## O-precovered Ru(0001) (0.25 ML, hcp sites, 2×2), surface O atom (bonded to 2 Ru, and to Si of the adsorbate; 0.6 Å above the adsorbate-free surface's top heavy atom) beside reacted SiH2Cl2 (split into ClHSi (on O and Ru), H (on Ru) and Cl (on Ru)), coverage 0.99 × 10¹⁴ cm⁻²
r2SCAN ΔSCF on r2SCAN+rVV10 geometries results
remark: its lab check passed, but had no case like this; other products may be lower
O 1s core-level binding energy relative to EF (calibrated against one experimental peak): 530.01 eV

## the gas-phase dissociation NCl2Br → NCl2 + Br
PBE0-D3(BJ)//ωB97X-D3(BJ) results
remark: not checked against measurements
0 K bond dissociation energy: 0.93 eV

## amorphous In-Zn-O with In:Zn = 1:3, Zn atom (bonded to 4 O; 2.96 Å from the defect) at interstitial H (charge -1; as H on metal; nearest metals Zn at 1.6 Å, Zn at 1.9 Å, In at 2.9 Å, Zn at 3.0 Å and Zn at 3.0 Å)
HSE06 on r2SCAN geometries results
remark: such values missed their lab check; a learned potential made the glass; usually not the lowest form at this charge
C_Q (e²qQ/h) of ⁶⁷Zn: -23.6 MHz

## bare MgO(100) surface, C atom (bonded to 2 H, C and Zn; one of 2 alike) of intact adsorbed ZnEt2, coverage 0.71 × 10¹⁴ cm⁻²
r2SCAN on r2SCAN+rVV10 geometries results
C Bader charge (ground state): -0.36 e
Bader charge of C with the core hole (hole charge included): -1.16 e
adsorbate's uptake of Bader electrons in response to core ionisation (overstates the charge transfer): 0.13

## AlN(0001) with 0.75 ML NH2 + 0.25 ML NH3 on the surface Al atoms, reaction NH2* + EtOH → OEt* + NH3 (EtOH = ethanol), surface cell area 1.00 nm²
HSE06-D3(BJ)//r2SCAN+rVV10 results
remark: not checked against measurements; the gaseous product is hardly bound there; the polar slab has an unscreened field
reaction energy with the products still adsorbed, referenced to the separated reactants: 2.33 eV

## HfO2 (polar orthorhombic, No. 29) doped with Ta on 3.12% of cation sites and N on 1.56% of anion sites, fully relaxed at zero stress, one Hf31TaO63N special quasirandom structure, uniform switching path that exchanges the polar and spacer layers
r2SCAN+rVV10 results
remark: not checked against measurements; another path to the same state is lower
energy barrier to polarisation reversal, ΔEb: 88.3 meV per formula unit

## amorphous InGaZnO4 with an OH coverage of 6.9 nm⁻², etch step HF(g) → F (on 1 In) + H (on 1 O) (HF splitting its H-F bond, starting over Zn and O), 1.16 nm² supercell
rev-vdW-DF2//r2SCAN+rVV10 results
remark: not checked against measurements; one patch of a glass that a learned potential made; the surface is metastable, as it has a lower form
adsorption energy before reaction (negative if bound): -0.77 eV
energy change from the separated reactants to the product: -0.73 eV

## Si2Cl6 over W(110) half covered by a (2×1) O adlayer in threefold hollows, molecularly adsorbed at 0.88 per nm²
r2SCAN+rVV10 results
remark: at best metastable, as a reacted form is lower in r2SCAN+rVV10
E_def(surface): 0.01 eV
E(adsorbate in adsorbed geometry) − E(relaxed free adsorbate): 0.08 eV
adsorbate-surface interaction energy E_int at the adsorbed geometry: -0.85 eV
E_ads,nl (nonlocal dispersion part of the adsorption energy): -0.64 eV

## a Si dangling bond (backed by three C) near the interface of SiO2 on the polar faces of 4H-SiC, 0.8 Å into the 4H-SiC from interface 1, the Si face, (0001), of 4H-SiC against SiO2, total charge +1, reaction: Si-H + H on an anion → bare Si + H2
r2SCAN results
remark: one path at one site in one model; the H2 is bound to the site; only H's modes are counted; the same calculation in HSE06 missed its lab check
zero-point vibrational energy (ZPVE) correction to the forward barrier height, with H: -0.178 eV
ΔE_ZPE‡ (forward, D): -0.126 eV
zero-point shift of the backward barrier, protium: -0.065 eV
zero-point energy correction to the reverse barrier for deuterium: -0.046 eV
zero-point energy correction to the reaction energy, with hydrogen: -0.113 eV
difference in zero-point energy between products and reactants, with deuterium: -0.080 eV

## InGaZnO4 (R3m) with Al on 6.25% of the Zn sites (7.7×10²⁰ cm⁻³), crystal with Ga and Zn in separate layers, periodic array of neutral dopants, at the undoped r2SCAN lattice, no spin-orbit coupling
r2SCAN results
remark: not checked against measurements
EF − EC: 0.995 eV

## an isolated pair of neutral He and I atoms, lowest electronic state found, head-on collision, by centre-of-mass energy
scalar-relativistic r2SCAN results
remark: not checked against measurements
apsis of the collision at 1000 eV: 0.290 Å
apsis of the collision at 3000 eV: 0.1662 Å

## [RuO(OH)4] species in an aqueous medium, square pyramidal, singlet
B3LYP-D4/C-PCM with 12 explicit outer waters results
remark: a structure keeps a stray imaginary mode
average Ru=O bond length: 1.636 Å
Ru–O(H) bond length (avg.): 1.895 Å
⟨nHB⟩ donated to outer-shell waters: 3.3
avg. no. of H-bonds accepted from outer H₂O: 4.7

## Ge-Si bond-breaking step in wet etching of SiGe (modeled by the GeH(GeH3)(SiH3)-SiH3 cluster) by liquid water, in neat water with 3 additional explicit waters, direct route without adduct formation
ωB97M-V/C-PCM//B3LYP-D4 results
remark: this method missed its lab check; ωB97M-V's barriers for Ge and SiGe are far above those from measured etch rates
overall free-energy barrier ΔG‡ (25 °C, largest climb from the reactants or any earlier minimum): 210.1 kJ mol⁻¹
base-10 logarithm of the per-bond Eyring rate (s⁻¹) in neat water at 25 °C: -24.0

## intermediate of the gas-phase oxidative addition Ir(acac)(CO) + CH4 → IrH(acac)(CH3)(CO), singlet, with both the old and the new bonds; acac: acetylacetonate
PBE0-D3(BJ)//ωB97X-D3(BJ) results
remark: not checked against measurements
relative enthalpy ΔH at 298 K (isolated reactants taken as zero): -86.7 kJ mol⁻¹

## hydrogenated amorphous silicon nitride (SiN:H) with 20% H (modelled as Si44N62H26), reaction Si-N + H2S → Si-SH + H-N of one molecule with one Si-N bond, lowest found in a search over such bonds
r2SCAN+rVV10 results
remark: this method missed its lab check on reaction energies; the glass is a bond-switching model; includes a lasting rearrangement of the glass
E(product) − E(empty glass) − E(free molecule): -1.08 eV

## an isolated pair of neutral O and Ru atoms, lowest electronic state found, positive if the Ru end is positive
scalar-relativistic r2SCAN results
dipole moment at R = 0.15 Å: -0.81 D
dipole moment at R = 0.2 Å: -0.35 D
dipole moment at R = 0.25 Å: -0.14 D
dipole moment at R = 0.3 Å: -0.01 D
dipole moment at R = 0.35 Å: -0.13 D
dipole moment at R = 0.4 Å: -0.47 D

## clean (100) surface of silicon with p(2×2) ordering of buckled dimers, F atom (in C4F6, which has no bond to the surface; bonded to C; F-C 1.30 Å; one of 2 alike) of reacted octafluorocyclobutane (split into C4F6 (with no bond to the surface) and 2 × F (on Si)), coverage 0.85 × 10¹⁴ cm⁻²
r2SCAN on r2SCAN+rVV10 geometries results
remark: other products may be lower; less sure, as electrons probably drifted into a level that the hole pulls down
Bader charge of F with the core hole (hole charge included): 0.07 e
adsorbate's uptake of Bader electrons in response to core ionisation (overstates the charge transfer): 0.11

## H2S adsorbed on chlorinated rutile TiO2(110), with 2.6 terminal Cl and 2.6 bridging Cl per nm², coverage 0.87 per nm², intact
RPA@PBEsol//r2SCAN+rVV10 results
remark: not checked against measurements; depends on the slab's thickness
adsorption energy (negative if bound): -0.76 eV

## the reaction Al(C2H5)(acac)* → Al(acac)* + C2H5* on Al/Co-terminated CoAl(110), acac: acetylacetonate
r2SCAN+rVV10//rev-vdW-DF2 results
remark: the same calculation in rev-vdW-DF2 missed its lab check; the program warned about an electronic state; the slab's lower magnetic state isn't used
activation barrier relative to the adsorbed reactant: 0.70 eV

## the reaction BOC(CF3)(CHC(CF3)(O))* → hfac* + B* on Cu(111), hfac: hexafluoroacetylacetonate
r2SCAN+rVV10//rev-vdW-DF2 results
remark: the same calculation in rev-vdW-DF2 missed its lab check
activation barrier relative to the adsorbed reactant: 1.79 eV

## gaseous (CH2SiH2)2, name: 1,3-disilacyclobutane
binary-encounter-Bethe (BEB) theory on Hartree-Fock orbitals with an ωB97M-V threshold results
remark: not checked against measurements
total ionization cross section at an incident electron energy of 10 eV: 0.0296 Å²
total ionization cross section at an incident electron energy of 12 eV: 0.439 Å²
total ionization cross section at an incident electron energy of 15 eV: 1.98 Å²
total ionization cross section at an incident electron energy of 20 eV: 5.13 Å²
total ionization cross section at an incident electron energy of 30 eV: 9.52 Å²
total ionization cross section at an incident electron energy of 50 eV: 12.6 Å²

## molybdenum, Mn_Mo
r2SCAN results
on-site magnetic moment of the solute: 3.4 μ_B
defect-induced magnetic moment change ΔM: 3.1 μ_B

## gas-phase dissociative ionization e⁻ + Ru(CO)3(NCMe) → Ru(CO)3⁺ + MeCN + 2 e⁻, NCMe: acetonitrile
B2GP-PLYP-D3(BJ)//ωB97X-D3(BJ) results
remark: not checked against measurements
0 K thermochemical threshold energy: 9.38 eV

## second transition state in the aqueous oxidation of the Ge-Si bond of Ge(SiH3)(OH)2-SiH3 (a cluster model of SiGe) by H2SO5, 3 further explicit waters, etchant at 1 mol/L, its parts already together, multistep oxidation; at this point: Si-O forms, Ge-Si breaks, O-O breaks and H transfer
B3LYP-D4/C-PCM results
r(Ge–Si_leaving): 2.502 Å
imaginary frequency magnitude: 475 cm⁻¹